{"formula": "shorted Hf0.5Zr0.5O2-based FeCAP (Pca21 phase, (001) orientation) with Rh(001) electrodes", "case": "8 cation planes thick, ordered alloy, fcc Rh strained to fit the film, abrupt single-domain model, polarization counted from cubic fluorite, at the interface that the polarization points away from", "xc": "r2SCAN+rVV10", "remark": "not checked against measurements; the electrode is strained by up to 6.2%; an electrode reconstructed", "interfacial O–Rh contact density (O in the film, Rh in the electrode) [per nm²]": 15.1, "d_min(O_film–Rh_electrode) [angstrom]": 2.09, "mean contact distance between the film's oxygen and the electrode's rhodium atoms [angstrom]": 2.11, "interfacial Zr–Rh contact density (Zr in the film, Rh in the electrode) [per nm²]": 11.4, "d_min(Zr_film–Rh_electrode) [angstrom]": 2.93, "mean contact distance between the film's zirconium and the electrode's rhodium atoms [angstrom]": 3.41}
{"formula": "shorted metal-ferroelectric-metal structure of Pca2_1 ZrO2(001) with Rh(111) as top and bottom electrodes", "case": "8 cation planes thick, fcc Rh strained to fit the film, abrupt single-domain model, polarization counted from cubic fluorite, at the interface that the polarization points away from", "xc": "r2SCAN+rVV10", "remark": "not checked against measurements", "interfacial O–Rh contact density (O in the film, Rh in the electrode) [per nm²]": 12.5, "d_min(O_film–Rh_electrode) [angstrom]": 2.00, "mean contact distance between the film's oxygen and the electrode's rhodium atoms [angstrom]": 2.08, "interfacial Zr–Rh contact density (Zr in the film, Rh in the electrode) [per nm²]": 22.5, "d_min(Zr_film–Rh_electrode) [angstrom]": 2.99, "mean contact distance between the film's zirconium and the electrode's rhodium atoms [angstrom]": 3.47}
{"formula": "a shorted capacitor of tetragonal (P4mm) KNbO3 (001) between Rh-ended RhAl(001) electrodes", "case": "17 cation planes thick, ending in NbO2, CsCl-type RhAl strained to fit the film, abrupt single-domain model, at the interface that the polarization points away from", "xc": "r2SCAN+rVV10", "remark": "not checked against measurements; the electrode is strained by up to 5.6%", "interfacial O–Rh contact density (O in the film, Rh in the electrode) [per nm²]": 12.7, "d_min(O_film–Rh_electrode) [angstrom]": 2.12, "mean contact distance between the film's oxygen and the electrode's rhodium atoms [angstrom]": 2.12, "interfacial Nb–Rh contact density (Nb in the film, Rh in the electrode) [per nm²]": 25.4, "d_min(Nb_film–Rh_electrode) [angstrom]": 2.95, "mean contact distance between the film's niobium and the electrode's rhodium atoms [angstrom]": 2.95}